Computed values

ZrSn3Se8, two-dimensional (2D) nanosheet
functional: DFT-r2SCAN
ionization potential: 6.39 eV

Sn2Ge5Si (R3m, No. 160)
functional: DFT-PBEsol
lattice parameter a: 4.122 Å
length of lattice vector c: 41.26 Å

wurtzite gallium monoarsenide(10-10), 13.8 Å thick film
functional: HSE06@PBE
CBM depth below vacuum: 3.61 eV
lab value: GaAs (cubic, F-43m): electron affinity 4.07 eV

NaCl-type calcium monoselenide(110), 6.2 Å thick film
functional: MS2
remark: doubtful: it includes the strain energy of another functional's geometry
E_surf: 0.95 J m⁻²

Ca2SrMgSi2 (P21/c, No. 14)
functional: r²SCAN+rVV10
remark: doubtful: it includes the strain energy of another functional's geometry
E_f: -0.45 eV per atom

AlGa2P3(100) (Cmc21, No. 36), 17.5 Å thick film
functional: DFT-PBE
E_surf: 0.64 J m⁻²

Ta2TiC3 (P-3m1, No. 164)
functional: DFT-PBE
electronic density of states near the Fermi level (within about 0.2 eV): 0.316 states/eV per atom

MoNiAl4 (I4/mmm, No. 139)
functional: DFT-PBEsol
mean atomic volume: 16.9 Å^3/atom

defect chalcopyrite CdGa2S4 (I-4)
functional: PBE0@PBE
calculated max. energy gap near E_F: 3.707 eV
calculated gap between the highest occupied and lowest unoccupied levels: 3.707 eV
lab value: band gap 3.44 eV (298 K, direct; nature of gap disputed, absorption)

Zr4CdSnC2 (P-6m2, No. 187), Pb substitutional on Sn, 1 of 4 replaced
functional: DFT (LDA)
lattice parameter a: 3.310 Å
length of lattice vector c: 14.71 Å
average distance from the dopant site to its 12 nearest neighbors: 3.199 Å
volume change per atom: 0.392 %

ZrPtSi2(100) (Pmn21, No. 31), 8.2 Å thick film
functional: DFT-PBE
E_surf: 1.14 J m⁻²

K2RbCl3 (I4/mmm), (110) surface, 6.3 Å film
functional: PET-MAD-S 1.6+D3(BJ) (machine-learned potential)
E_surf: 0.21 J m⁻²

ditantalum pentoxide(010) (Pmmn, No. 59), 19.5 Å thick film
functional: DFT (LDA)
ionization potential: 5.79 eV

InGaPAs (P3m1, No. 156)
functional: PET-OMat-S (machine-learned potential)
c44: 26.84 GPa
Poisson's ratio ν_H in the Hill approximation: 0.269
longitudinal sound speed in the polycrystalline material: 4.551 km/s
transverse acoustic velocity v_T in polycrystalline form: 2.559 km/s
Debye temperature from elastic wave velocities: 289.2 K

t-hafnium(IV) oxide(100), 8.9 Å thick film
functional: DFT-PBE
ionization potential: 5.00 eV

GeSiO4 (P-421m, No. 113), N substitutional on O (next to 2 Ge and 1 Si), dopant: N, 3.12%
functional: DFT-PBEsol
lattice parameter a: 4.309 Å
length of lattice vector c: 5.592 Å
average distance from the dopant site to its 3 nearest neighbors: 1.864 Å
volume change per atom: 0.413 %

rhombohedral diantimony triselenide (R-3m, No. 166), neutral Sb vacancy defect, supercell size: 35 atoms, chemical potential limit: Se-rich
functional: PBEsol+D3(BJ)
remark: doubtful: it includes the strain energy of another functional's geometry
formation enthalpy: 1.57 eV

In2CN(11-20) (R-3m, No. 166), 8.4 Å thick film
functional: DFT-PBE
E_surf: 1.15 J m⁻²

Al5P3N2(11-20) (R3m, No. 160), 7.2 Å thick film
functional: DFT-HSE06
calculated band-gap energy: 2.32 eV

In6Te5S, sheet
functional: RPBE
remark: doubtful: it includes the strain energy of another functional's geometry
E_f: -0.38 eV per atom

InGaS3(010) (Cm, No. 8), 5.8 Å thick film
functional: DFT-PBEsol
remark: doubtful: it includes the strain energy of another functional's geometry
E_surf: 0.46 J m⁻²

yttrium trichloride (C2/m, No. 12)
functional: DFT (LDA)
calculated band-gap energy: 4.32 eV

Na2LiSn (P63/mmc), (10-10) surface, 4.3 Å film
functional: DFT-PBE
calculated band-gap energy: 0.00 eV

Pt2GeSi (Pmn21, No. 31)
functional: PET-OMAD-S (machine-learned potential)
E_f: -0.62 eV per atom